First-principles data

Within LAK on r²SCAN geometries, an In atom (neighbours O at 2.09, 2.13, 2.17, 2.18, 2.21 and 2.55 Å; nearest metal In at 3.13 Å; 5.32 Å from the defect) at an O vacancy (charge +1; the missing O was bonded to 4 In; nearest metals In at 2.1 Å, In at 2.2 Å, In at 2.5 Å, In at 2.6 Å and In at 3.6 Å) in amorphous oxide with a metal composition of In:Ga:Zn = 3:1:1 (remark: a learned potential made the glass; the structure isn't a minimum in HSE06; this form is never the stable one in HSE06) is found to have a s contribution to the local spin moment in the PAW sphere of 0.002 electrons, a p-orbital spin population in the atom's PAW sphere of 0.001 electrons and a d-orbital spin population in the atom's PAW sphere of 0.000 electrons.

Within LAK on r²SCAN geometries, an In atom (neighbours O at 2.10, 2.15, 2.16, 2.24, 2.25 and 2.61 Å; nearest metal Zn at 3.07 Å; 4.89 Å from the defect) at an O vacancy (charge +1; the missing O was bonded to 1 In and 2 Zn; nearest metals In at 1.4 Å, Zn at 2.5 Å, Zn at 2.8 Å, In at 3.0 Å and Zn at 3.2 Å) in amorphous In-Ga-Zn oxide (In:Ga:Zn = 2:1:3) (remark: a learned potential made the glass; this form is never the stable one in HSE06) is found to have a s contribution to the local spin moment in the PAW sphere of 0.002 electrons, a p-orbital spin population in the atom's PAW sphere of 0.001 electrons and a d-orbital spin population in the atom's PAW sphere of 0.000 electrons.

Within r²SCAN, a Zn atom (neighbours O at 1.93, 1.98, 2.09 and 2.17 Å; nearest metal In at 3.07 Å; 3.97 Å from the defect) at an O vacancy (charge +1; the missing O was bonded to 2 In, 1 Ga and 1 Zn; nearest metals Zn at 1.8 Å, In at 2.0 Å, Ga at 2.1 Å, In at 3.1 Å and Ga at 3.6 Å) in amorphous InGaZnO4 (cooled at 3 K/ps) (remark: a learned potential made the glass; it may ionize in a larger cell; this form is never the stable one in HSE06) is found to have a s contribution to the local spin moment in the PAW sphere of 0.007 electrons, a p-orbital spin population in the atom's PAW sphere of 0.003 electrons and a d-orbital spin population in the atom's PAW sphere of 0.000 electrons.

Within HSE06 on r²SCAN geometries, a Ga atom (neighbours O at 1.80, 1.84 and 1.85 Å; nearest metal Zn at 2.76 Å; 1.69 Å from the defect) with the most spin in its sphere at an O vacancy (charge +1; the missing O was bonded to 1 In, 1 Ga and 2 Zn; nearest metals Ga at 1.7 Å, Zn at 2.3 Å, In at 2.4 Å, Zn at 2.5 Å and Zn at 3.3 Å) in amorphous oxide with a metal composition of In:Ga:Zn = 4:1:1 (remark: a learned potential made the glass; it may ionize in a larger cell; this form is never the stable one in HSE06) is found to have a s contribution to the local spin moment in the PAW sphere of 0.070 electrons, a p-orbital spin population in the atom's PAW sphere of 0.084 electrons and a d-orbital spin population in the atom's PAW sphere of 0.013 electrons.

A Zn atom (neighbours O at 1.90 and 1.95 Å; nearest metal Ga at 2.82 Å; 1.78 Å from the defect) at an O vacancy holding one H (charge 0; as H on metal; the missing O was bonded to 1 Ga and 3 Zn; nearest metals Zn at 1.8 Å, Ga at 1.8 Å, Zn at 2.9 Å, Zn at 3.4 Å and Zn at 3.4 Å) in amorphous oxide with a metal composition of In:Ga:Zn = 1:1:2 was studied in r²SCAN (remark: a learned potential made the glass; this form is never the stable one in HSE06), where its s contribution to the local spin moment in the PAW sphere equals 0.058 electrons, its p-orbital spin population in the atom's PAW sphere equals 0.056 electrons and its d-orbital spin population in the atom's PAW sphere equals 0.015 electrons.

An In atom (neighbours O at 2.13, 2.14 and 2.15 Å; nearest metal Zn at 2.84 Å; 4.09 Å from the defect) with the most spin in its sphere at an O vacancy holding one H (charge 0; as H on metal; the missing O was bonded to 4 Zn; nearest metals Zn at 1.7 Å, Zn at 1.8 Å, Zn at 2.3 Å, Zn at 3.2 Å and Zn at 3.4 Å) in a-InZnO (In:Zn = 1:2) was studied in LAK on r²SCAN geometries (remark: a learned potential made the glass; this form is never the stable one in HSE06), where its s contribution to the local spin moment in the PAW sphere equals 0.181 electrons, its p-orbital spin population in the atom's PAW sphere equals 0.097 electrons and its d-orbital spin population in the atom's PAW sphere equals -0.010 electrons.

Within HSE06 on r²SCAN geometries, a Zn atom (neighbours O at 1.88, 1.92, 2.00 and 2.12 Å; nearest metal Ga at 2.81 Å; 7.08 Å from the defect) at an O vacancy holding one H (charge 0; as H on metal; the missing O was bonded to 2 Ga and 1 Zn; nearest metals Zn at 1.8 Å, Ga at 1.8 Å, Ga at 2.4 Å, Ga at 3.0 Å and Ga at 3.3 Å) in amorphous Ga-Zn oxide (Ga:Zn = 2:1) (remark: a learned potential made the glass; this form is never the stable one in HSE06) is found to have a s contribution to the local spin moment in the PAW sphere of 0.004 electrons, a p-orbital spin population in the atom's PAW sphere of 0.003 electrons and a d-orbital spin population in the atom's PAW sphere of 0.001 electrons.

Within LAK on r²SCAN geometries, a Ga atom (neighbours O at 1.82, 1.86 and 1.96 Å; nearest metal In at 2.84 Å; 2.68 Å from the defect) with the most spin in its sphere at an O vacancy holding one H (charge 0; as H on metal; the missing O was bonded to 2 In and 1 Ga; nearest metals In at 1.9 Å, In at 2.0 Å, Ga at 2.7 Å, In at 3.4 Å and In at 3.6 Å) in a-InGaO (In:Ga = 2:1) (remark: a learned potential made the glass; it may ionize in a larger cell; this form is never the stable one in HSE06) is found to have a s contribution to the local spin moment in the PAW sphere of 0.120 electrons, a p-orbital spin population in the atom's PAW sphere of 0.125 electrons and a d-orbital spin population in the atom's PAW sphere of 0.007 electrons.

Within HSE06 on r²SCAN geometries, a Ga atom (neighbours O at 1.82, 1.83 and 1.84 Å; nearest metal Ga at 2.67 Å; 1.9 Å from the defect) with the most spin in its sphere at an O vacancy (charge +1; the missing O was bonded to 2 Ga and 1 Zn; nearest metals Ga at 1.9 Å, Ga at 1.9 Å, Zn at 2.8 Å, Ga at 3.2 Å and Ga at 3.3 Å) in amorphous oxide with a metal composition of In:Ga:Zn = 1:3:2 (remark: a learned potential made the glass; this form is never the stable one in HSE06) is found to have a s contribution to the local spin moment in the PAW sphere of 0.057 electrons, a p-orbital spin population in the atom's PAW sphere of 0.099 electrons and a d-orbital spin population in the atom's PAW sphere of 0.016 electrons.

Within HSE06 on r²SCAN geometries, an O atom (neighbours Ga at 1.84 Å (which has 4 O), Zn at 2.02 Å (4 O), In at 2.19 Å (6 O), In at 2.46 Å (5 O); 2.84 Å from the defect) at an O vacancy (charge +1; the missing O was bonded to 1 In, 1 Ga and 1 Zn; nearest metals In at 1.9 Å, Zn at 2.0 Å, Ga at 2.7 Å, Zn at 3.4 Å and Ga at 3.5 Å) in amorphous In-Ga-Zn oxide (In:Ga:Zn = 1:2:1) (remark: a learned potential made the glass; it may ionize in a larger cell; this form is never the stable one in HSE06) is found to have a s contribution to the local spin moment in the PAW sphere of 0.011 electrons and a p-orbital spin population in the atom's PAW sphere of 0.049 electrons.

An In atom (neighbours O at 2.06, 2.11, 2.15, 2.20, 2.23 and 2.43 Å; nearest metal In at 3.30 Å; 4.75 Å from the defect) at an O vacancy (charge +1; the missing O was bonded to 2 In and 1 Ga; nearest metals Ga at 1.7 Å, In at 1.9 Å, In at 2.7 Å, Ga at 3.1 Å and Ga at 3.3 Å) in amorphous In-Ga oxide (In:Ga = 1:1) was studied in r²SCAN (remark: a learned potential made the glass; this form is never the stable one in HSE06), where its s contribution to the local spin moment in the PAW sphere equals 0.001 electrons, its p-orbital spin population in the atom's PAW sphere equals 0.001 electrons and its d-orbital spin population in the atom's PAW sphere equals 0.000 electrons.

An In atom (neighbours O at 2.11, 2.12, 2.14, 2.17 and 2.27 Å; nearest metal Ga at 3.04 Å; 2.3 Å from the defect) at an O vacancy (charge +1; the missing O was bonded to 1 In, 2 Ga and 1 Zn; nearest metals Ga at 1.8 Å, Ga at 2.3 Å, In at 2.3 Å, Zn at 2.8 Å and Ga at 3.4 Å) in amorphous oxide with a metal composition of In:Ga:Zn = 2:3:1 was studied in r²SCAN (remark: a learned potential made the glass; this form is never the stable one in HSE06), where its s contribution to the local spin moment in the PAW sphere equals 0.023 electrons, its p-orbital spin population in the atom's PAW sphere equals 0.026 electrons and its d-orbital spin population in the atom's PAW sphere equals 0.011 electrons.

Within HSE06 on r²SCAN geometries, a Ga atom (neighbours O at 1.83, 1.85 and 1.87 Å; nearest metal Zn at 2.68 Å; 1.53 Å from the defect) with the most spin in its sphere at an O vacancy (charge +1; the missing O was bonded to 1 Ga and 3 Zn; nearest metals Ga at 1.5 Å, Zn at 1.9 Å, Zn at 2.2 Å, Zn at 2.3 Å and Zn at 3.4 Å) in a-GaZnO (Ga:Zn = 1:5) (remark: a learned potential made the glass; this form is never the stable one in HSE06) is found to have a s contribution to the local spin moment in the PAW sphere of 0.060 electrons, a p-orbital spin population in the atom's PAW sphere of 0.103 electrons and a d-orbital spin population in the atom's PAW sphere of 0.014 electrons.

An In atom (neighbours O at 2.04, 2.13, 2.16, 2.25 and 2.33 Å; nearest metal Zn at 3.01 Å; 5.35 Å from the defect) at an O vacancy (charge +1; the missing O was bonded to 2 In and 1 Zn; nearest metals In at 2.0 Å, Zn at 2.1 Å, In at 2.3 Å, In at 3.1 Å and Zn at 3.8 Å) in a-InZnO (In:Zn = 1:1) was studied in HSE06 on r²SCAN geometries (remark: a learned potential made the glass; it may ionize in a larger cell; this form is never the stable one in HSE06), where its s contribution to the local spin moment in the PAW sphere equals 0.002 electrons, its p-orbital spin population in the atom's PAW sphere equals 0.001 electrons and its d-orbital spin population in the atom's PAW sphere equals 0.000 electrons.

A Ga atom (neighbours O at 1.84, 1.84, 1.85 and 1.86 Å; nearest metal Ga at 3.09 Å; 4.5 Å from the defect) at an O vacancy holding one H (charge 0; as H on metal; the missing O was bonded to 3 Ga; nearest metals Ga at 1.8 Å, Ga at 2.0 Å, Ga at 2.2 Å, Ga at 3.2 Å and Ga at 3.3 Å) in amorphous Ga2O3 was studied in LAK on r²SCAN geometries (remark: a learned potential made the glass; this form is never the stable one in HSE06), where its s contribution to the local spin moment in the PAW sphere equals 0.006 electrons, its p-orbital spin population in the atom's PAW sphere equals 0.004 electrons and its d-orbital spin population in the atom's PAW sphere equals 0.001 electrons.

Within HSE06 on r²SCAN geometries, an O atom (neighbours In at 2.10 Å (which has 4 O), In at 2.14 Å (6 O), In at 2.17 Å (5 O), In at 2.52 Å (6 O); 2.51 Å from the defect) at an O vacancy holding one H (charge 0; as H on metal; the missing O was bonded to 3 In; nearest metals In at 1.6 Å, In at 2.1 Å, In at 2.4 Å, In at 3.1 Å and In at 3.8 Å) in amorphous In2O3 (remark: a learned potential made the glass; this form is never the stable one in HSE06) is found to have a s contribution to the local spin moment in the PAW sphere of 0.008 electrons and a p-orbital spin population in the atom's PAW sphere of 0.055 electrons.

A Zn atom (neighbours O at 1.93, 1.96 and 2.02 Å; nearest metal Zn at 2.99 Å; 2.16 Å from the defect) at an O vacancy (charge +1; the missing O was bonded to 1 In, 1 Ga and 2 Zn; nearest metals Ga at 1.8 Å, Zn at 2.2 Å, In at 2.5 Å, Zn at 2.6 Å and Zn at 3.2 Å) in amorphous oxide with a metal composition of In:Ga:Zn = 1:1:4 was studied in r²SCAN (remark: a learned potential made the glass; this form is never the stable one in HSE06), where its s contribution to the local spin moment in the PAW sphere equals 0.020 electrons, its p-orbital spin population in the atom's PAW sphere equals 0.020 electrons and its d-orbital spin population in the atom's PAW sphere equals 0.006 electrons.

Within HSE06 on r²SCAN geometries, an O atom (neighbours Ga at 1.87 Å (which has 4 O), Zn at 1.99 Å (4 O), In at 2.16 Å (6 O); 2.61 Å from the defect) at interstitial H (charge 0; as H on metal; nearest metals Zn at 1.7 Å, Zn at 2.8 Å, Ga at 2.9 Å, In at 3.2 Å and In at 3.3 Å) in amorphous oxide with a metal composition of In:Ga:Zn = 2:1:2 (remark: a learned potential made the glass; the structure isn't a minimum in HSE06; this form is never the stable one in HSE06) is found to have a s contribution to the local spin moment in the PAW sphere of 0.004 electrons and a p-orbital spin population in the atom's PAW sphere of 0.070 electrons.

An O atom (neighbours Zn at 1.95 Å (which has 4 O), Zn at 1.98 Å (4 O), Zn at 2.03 Å (4 O), Zn at 2.06 Å (4 O); H at 2.18 Å; 2.18 Å from the defect) at interstitial H (charge 0; as H on metal; nearest metals Zn at 1.7 Å, Zn at 1.7 Å, Zn at 2.6 Å, Zn at 2.8 Å and Zn at 2.9 Å) in a-InZnO (In:Zn = 1:5) was studied in r²SCAN (remark: a learned potential made the glass; this form is never the stable one in HSE06), where its s contribution to the local spin moment in the PAW sphere equals 0.005 electrons and its p-orbital spin population in the atom's PAW sphere equals 0.111 electrons.

An O atom (neighbours Ga at 1.81 Å (which has 3 O), Zn at 2.01 Å (5 O), Zn at 2.03 Å (4 O), Zn at 2.42 Å (5 O); 2.6 Å from the defect) at an O vacancy (charge +1; the missing O was bonded to 2 In and 1 Ga; nearest metals Ga at 1.6 Å, In at 2.0 Å, Zn at 3.2 Å, Zn at 3.3 Å and In at 3.3 Å) in amorphous oxide with a metal composition of In:Ga:Zn = 5:1:6 was studied in HSE06 on r²SCAN geometries (remark: a learned potential made the glass; this form is never the stable one in HSE06), where its s contribution to the local spin moment in the PAW sphere equals 0.003 electrons and its p-orbital spin population in the atom's PAW sphere equals 0.054 electrons.

Within LAK on r²SCAN geometries, an O atom (neighbours Zn at 1.93 Å (which has 4 O), In at 2.08 Å (5 O), In at 2.30 Å (6 O); 2.66 Å from the defect) at an O vacancy (charge +1; the missing O was bonded to 3 In; nearest metals In at 2.0 Å, In at 2.0 Å, In at 2.3 Å, Zn at 3.4 Å and Zn at 3.5 Å) in a-InZnO (In:Zn = 5:1) (remark: a learned potential made the glass; it may ionize in a larger cell; this form is never the stable one in HSE06) is found to have a s contribution to the local spin moment in the PAW sphere of 0.006 electrons and a p-orbital spin population in the atom's PAW sphere of 0.059 electrons.

A Zn atom (neighbours O at 1.93, 2.00, 2.15 and 2.17 Å; H at 1.73 Å; nearest metal Ga at 2.74 Å; 1.73 Å from the defect) at an O vacancy holding one H (charge 0; as H on metal; the missing O was bonded to 2 Ga and 1 Zn; nearest metals Ga at 1.8 Å, Zn at 2.0 Å, Ga at 2.4 Å, Zn at 2.5 Å and Zn at 3.1 Å) in amorphous oxide with a metal composition of In:Ga:Zn = 1:3:6 was studied in LAK on r²SCAN geometries (remark: a learned potential made the glass; it may ionize in a larger cell; this form is never the stable one in HSE06), where its s contribution to the local spin moment in the PAW sphere equals 0.016 electrons, its p-orbital spin population in the atom's PAW sphere equals 0.017 electrons and its d-orbital spin population in the atom's PAW sphere equals 0.010 electrons.

An H atom (neighbours Ga at 1.66 Å (which has 3 O), Ga at 1.78 Å (4 O); nearest O at 2.56 and 2.57 Å) at an O vacancy holding one H (charge 0; as H on metal; the missing O was bonded to 3 Ga; nearest metals Ga at 1.7 Å, Ga at 1.8 Å, Ga at 2.4 Å, Ga at 3.4 Å and Ga at 3.7 Å) in a-GaZnO (Ga:Zn = 5:1) was studied in LAK on r²SCAN geometries (remark: a learned potential made the glass; this form is never the stable one in HSE06), where its s contribution to the local spin moment in the PAW sphere equals 0.001 electrons.

An O atom (neighbours Ga at 1.98 Å (which has 5 O), In at 2.10 Å (5 O), Ga at 2.13 Å (4 O), In at 2.15 Å (6 O); 2.5 Å from the defect) at an O vacancy holding two H (charge +1; as H2; the missing O was bonded to 1 In and 2 Ga; nearest metals Ga at 2.1 Å, In at 2.5 Å, Ga at 2.6 Å, Ga at 2.9 Å and Ga at 3.4 Å) in amorphous In-Ga-Zn oxide (In:Ga:Zn = 1:4:1) was studied in r²SCAN (remark: a learned potential made the glass; this form is never the stable one in HSE06), where its s contribution to the local spin moment in the PAW sphere equals 0.003 electrons and its p-orbital spin population in the atom's PAW sphere equals 0.030 electrons.

A Ga atom (neighbours O at 1.82, 1.91 and 1.99 Å; nearest metal Zn at 2.81 Å; 2.94 Å from the defect) with the most spin in its sphere at an O vacancy holding one H (charge 0; as H on metal; the missing O was bonded to 2 Ga and 1 Zn; nearest metals Ga at 1.8 Å, Zn at 2.0 Å, Ga at 2.9 Å, Zn at 3.0 Å and Zn at 3.1 Å) in a-GaZnO (Ga:Zn = 1:1) was studied in r²SCAN (remark: a learned potential made the glass; this form is never the stable one in HSE06), where its s contribution to the local spin moment in the PAW sphere equals 0.118 electrons, its p-orbital spin population in the atom's PAW sphere equals 0.107 electrons and its d-orbital spin population in the atom's PAW sphere equals 0.007 electrons.

Within r²SCAN, a Ga atom (neighbours O at 1.84, 1.87, 1.90 and 1.98 Å; nearest metal In at 2.96 Å; 4.84 Å from the defect) at an O vacancy holding one H (charge 0; as H on metal; the missing O was bonded to 3 Ga; nearest metals Ga at 1.6 Å, Ga at 1.9 Å, Ga at 2.3 Å, Ga at 3.4 Å and Ga at 3.6 Å) in a-InGaO (In:Ga = 1:5) (remark: a learned potential made the glass; this form is never the stable one in HSE06) is found to have a s contribution to the local spin moment in the PAW sphere of 0.005 electrons, a p-orbital spin population in the atom's PAW sphere of 0.005 electrons and a d-orbital spin population in the atom's PAW sphere of 0.005 electrons.

Within r²SCAN, an In atom (neighbours O at 2.09, 2.10, 2.13, 2.14 and 2.16 Å; nearest metal Zn at 3.28 Å; 5.2 Å from the defect) at an O vacancy (charge +1; the missing O was bonded to 1 In, 1 Ga and 2 Zn; nearest metals Ga at 2.0 Å, Zn at 2.1 Å, Zn at 2.3 Å, In at 2.6 Å and Ga at 3.3 Å) in amorphous oxide with a metal composition of In:Ga:Zn = 3:1:2 (remark: a learned potential made the glass; this form is never the stable one in HSE06) is found to have a s contribution to the local spin moment in the PAW sphere of 0.002 electrons, a p-orbital spin population in the atom's PAW sphere of 0.001 electrons and a d-orbital spin population in the atom's PAW sphere of 0.001 electrons.